Calculated properties

1. Li₃Tl (Fm3̄m, No. 225), neutral O at an interstitial site (Oᵢ), supercell of 32 atoms: GGA-PBEsol density of electronic states g(E) within roughly 0.4 eV on either side of the Fermi level 0.357 states/eV per atom
2. Mg₂Ru₂P (C2/m, No. 12): SG4 density of electronic states g(E) within roughly 0.4 eV on either side of the Fermi level 0.384 states/eV per atom
3. Ga₅NAs₄ (Imm2, No. 44), neutral Ga vacancy (V_Ga) (next to 1 N), supercell of 30 atoms: OFR2 density of electronic states g(E) within roughly 0.4 eV on either side of the Fermi level 0.270 states/eV per atom
4. filled skutterudite SrRu₄Sb₁₂, In incorporated on the Sb sublattice (In_Sb), 1/24 substitution: HSE density of electronic states g(E) within roughly 0.4 eV on either side of the Fermi level 0.267 states/eV per atom
5. NbW₃S₇Te (P3m1, No. 156), neutral Nb self-interstitial (Nbᵢ), supercell of 36 atoms: r2SCAN+D3(BJ) density of electronic states g(E) within roughly 0.4 eV on either side of the Fermi level 0.340 states/eV per atom
6. Ge4Si11C (Pm), Ga substituting for Si (site 9 of 11), 1 in 22: GGA-PBEsol density of electronic states g(E) within roughly 0.4 eV on either side of the Fermi level 0.148 states/eV per atom
7. Zr₂Rh₃Si (R3̄m, No. 166): rev-vdW-DF2 density of electronic states g(E) within roughly 0.4 eV on either side of the Fermi level 0.734 states/eV per atom
8. NiAu₃As₈ (R3̄, No. 148), neutral Au vacancy (V_Au), supercell of 24 atoms: optB88-vdW density of electronic states g(E) within roughly 0.4 eV on either side of the Fermi level 0.398 states/eV per atom
9. AuNiSb (F4̄3m, No. 216), neutral Sb vacancy (V_Sb), supercell of 24 atoms: SCAN+rVV10 density of electronic states g(E) within roughly 0.4 eV on either side of the Fermi level 0.611 states/eV per atom
10. Ti₄InN₂S (P6̄m2, No. 187), neutral Ti vacancy (V_Ti) (site 2 of 2), supercell of 32 atoms: HSE density of electronic states g(E) within roughly 0.4 eV on either side of the Fermi level 0.363 states/eV per atom
11. Ni₃Au₂In₂ (R3̄m, No. 166), Ga incorporated on the In sublattice (Ga_In), Ga doping level: 12.5%: LDA density of electronic states g(E) within roughly 0.4 eV on either side of the Fermi level 0.588 states/eV per atom
12. YPtAg₂ (I4/mmm, No. 139), neutral Ag vacancy (V_Ag), supercell of 36 atoms: HSE density of electronic states g(E) within roughly 0.4 eV on either side of the Fermi level 0.260 states/eV per atom
13. Ru₇Ge₂Si₅ (P4/mmm, No. 123), Ga incorporated on the Si sublattice (Ga_Si) (site 2 of 3), Ga doping level: 10%: r2SCAN+rVV10 density of electronic states g(E) within roughly 0.4 eV on either side of the Fermi level 0.160 states/eV per atom
14. Rh₂PtSn (P4/mmm, No. 123), neutral Rh vacancy (V_Rh), supercell of 32 atoms: r²SCAN density of electronic states g(E) within roughly 0.4 eV on either side of the Fermi level 0.808 states/eV per atom
15. MgZr₂In₅ (Pbam, No. 55), Pb incorporated on the In sublattice (Pb_In) (site 2 of 3), 1/20 substitution: HSE12s density of electronic states g(E) within roughly 0.4 eV on either side of the Fermi level 0.388 states/eV per atom
16. Sc4Pt3Ga (R-3m), neutral Pt vacancy (8-fold site), 32-atom cell: rev-vdW-DF2 density of electronic states g(E) within roughly 0.4 eV on either side of the Fermi level 0.661 states/eV per atom